According to DFT-r2SCAN, Co at the Mo(110)/N-terminated wurtzite AlN(000-1) coincidence interface (one solute per 0.84 nm² of interface, lattice-matched at 6:5 surface cells with a 19.5° twist, mismatch strain of 1.4% and -0.6% taken up by AlN) (remark: not checked against measurements; an idealized interface, with no sites tried inside the AlN) has a segregation energy from a substitutional site in bulk Mo (negative if bound) (most stable site) of -0.54 eV.
At the DFT-r2SCAN level, As at the Mo(001)/TiN(001) coincidence interface (solute replacing the most open Mo atom, one per 0.79 nm², 8:9 surface-cell coincidence, 45° rotation, strain on TiN -0.7% and -0.7%) (remark: not checked against measurements; an idealized interface, with no sites tried inside the TiN) shows a segregation energy from a substitutional site in bulk Mo (negative if bound) of 0.14 eV.
According to DFT-r2SCAN, Ge at the Σ7 (321)[-111] symmetric tilt grain boundary in bcc Mo (solute coverage of one atom per 0.93 nm²) (remark: this method missed its lab check) has a segregation energy from a substitutional site in bulk Mo (negative if bound) (most stable site) of -0.94 eV.